Simulation summary

Within r2SCAN shifted to the HSE06 gap, orthorhombic ZnSb [Pbca] is found to have a calculated onset energy in excess of the band gap Eg of 0.43 eV, a direct absorption onset at α = 10 μm⁻¹ of 1.63 eV, a direct-transition absorption coefficient α(589 nm) of 37 per μm and a maximum theoretical PV efficiency for a 0.5-micrometer-thick absorber (direct absorption only) of 14.9 %.

CrSI [Pmmn] was studied in r2SCAN+rVV10, where its on-site magnetic moment m_Cr equals 2.80 Bohr magnetons and its on-site magnetic moment m_S equals -0.11 Bohr magnetons.

Mg2Ga5Al [Pbam] was studied in DFT-r2SCAN, where its Vzz at the Mg nucleus equals 0.11 ×10²¹ V/m², its Mg quadrupolar asymmetry parameter ηQ equals 0.90, its magnitude of the Mg quadrupole coupling constant equals 0.523 MHz, its highest ν_NQR(Mg) equals 0.141 MHz, its Vzz at the Al nucleus equals 0.43 ×10²¹ V/m² and its Al quadrupolar asymmetry parameter ηQ equals 0.47.

Nd2Zn5Sn [Cmcm] was studied in DFT-r2SCAN, where its Vzz at the Sn nucleus equals -5.69 ×10²¹ V/m² and its Sn quadrupolar asymmetry parameter ηQ equals 0.34.